DFT results

crystal  space group  theory  remark  excess enthalpy over a mechanical mixture of Fm-3m KI and Fm-3m KCl [meV per atom]
K4I3Cl  Pm-3m  DFT (PBEsol)  doubtful: the cell and its end members may not have kept one structure  33.56